## CaCd2ZnO4 (Pm, No. 6), +2.4% shear strain between [010] and [001]
GLLB-SC results
theoretical minimum vertical band gap: 2.253 eV

## Sc2Co2N3Cl3 (P-6m2, No. 187)
revPBE results
remark: not the ground state
near-Fermi-level density of states (DOS, window half-width ≈ 0.2 eV): 0.791 states/eV per atom
spin polarization around the Fermi energy: -41.24 %
maximum local spin moment: 2.176 μ_B

## Ta2W2CN3 (Imm2), +2.4% uniaxial strain along [100]
r2SCAN results
near-Fermi-level density of states (DOS, window half-width ≈ 0.2 eV): 0.236 states/eV per atom
strain energy: 11.22 meV atom⁻¹
uniaxial stress (+ tensile, − compressive): 14.08 GPa

## lead(II) selenide (PbSe), freestanding sheet
PBEsol results
mean nearest-neighbour (NN) spacing: 2.788 angstrom
thickness t measured between outermost atomic centres: 2.837 angstrom
length of lattice vector a: 4.320 angstrom
average Pb-site bond length (5 nearest neighbors): 3.002 angstrom

## ordered In0.6Ga0.4P (I-4m2, No. 119), +2.4% uniaxial strain along [100], other dimensions held
PBE results
average electron effective mass: 0.05 m0

## In3Al2GaSe6, freestanding sheet, +2.25% biaxial strain in its plane
PBE0@PBE results
theoretical minimum vertical band gap: 3.065 eV

## InGaBAs3 (P3m1, No. 156)
PBE results
calculated density: 5.221 g/cc
mean nearest-neighbour (NN) spacing: 2.327 angstrom
length of lattice vector a: 3.953 angstrom
unit-cell edge length c: 9.877 angstrom
average B-site bond length (4 nearest neighbors): 2.291 angstrom

## Zr2TiPdSi4 (Pm)
MACE-MPA-0 (machine-learned potential) results
average volume per atom: 16 A^3/atom

## Th2Co17 (R-3m), +3% uniaxial strain along [11-20]
PBEsol results
mean strain normal to the load axis: -0.878 %

## WZr3Si2Ge2 (Pm, No. 6)
r2SCAN results
average Zr-site bond length (12 nearest neighbors): 3.024 angstrom

## rhombohedral trinickel diselenide (R32, No. 155)
PBE results
ρ_0 × λ (∥ c): 19.16 10⁻¹⁶ Ω m²

## Pb3Zr2SnO9 (Cm, No. 8)
SCAN results
average electron effective mass: 0.37 m0

## TiW (Cmmm, No. 65), -3% biaxial strain in the (001) plane, other dimensions held
EAM (force field) results
strain energy: 45.14 meV atom⁻¹
mean in-plane stress σ_∥ (positive = tensile): -15.47 GPa

## ordered Sn0.5Ge0.5O (P4/nmm, No. 129)
LDA results
formation energy per atom: -1.4 eV atom⁻¹

## GeHf2N4 (Pm)
PBE results
theoretical bandgap: 1.3 eV

## Pb2YBiO6 (P4/mmm, No. 123)
PBE results
formation energy per atom: -1.5 eV atom⁻¹

## Fe2CoPtNi4 (Pmmm, No. 47)
PBEsol results
longest Pt bond length in the first coordination shell: 2.583 angstrom

## Sn3GeSi2N8 (Pm, No. 6), -1% biaxial strain in the (001) plane
PBE results
remark: doubtful
reciprocal of the direction-averaged inverse hole effective mass: 1.862 m0

## Ta2N2PI (Pc, No. 7)
PET-OMAD-S (machine-learned potential) results
formation energy per atom: -0.6 eV atom⁻¹

## Rb2TeBrF6 (Fm-3m, No. 225)
SevenNet-0 (machine-learned potential) results
remark: without LO-TO splitting
ω_max(Γ): 417 1/cm

## tetragonal thallium monoselenide
vdW-DF-C09 results
frequency of the lowest Γ-point optical mode (negative values denote imaginary frequencies): 30.14 1/cm

## AuAgPb2 (Fm-3m)
MACE-MPA-0 (machine-learned potential) results
G_H: 4.58 GPa
VRH-averaged elastic modulus E: 13.33 GPa
elastic stiffness coefficient c11: 53.11 GPa
elastic stiffness coefficient c12: 49.22 GPa
elastic stiffness coefficient c44: 8.02 GPa
polycrystalline Poisson's ratio ν (Hill average): 0.456

## cubic spinel germanium(IV) nitride
PBE results
total (electronic + ionic) dielectric constant: 16
expt.: Ge3N4 (phase not stated): static permittivity = 6.5 (film)

## NbSiC2 (P3m1), +1.5% uniaxial strain along [1-100], other dimensions held
PBEsol results
near-Fermi-level density of states (DOS, window half-width ≈ 0.4 eV): 0.409 states/eV per atom
strain energy: 2.678 meV atom⁻¹
uniaxial stress (+ tensile, − compressive): 5.074 GPa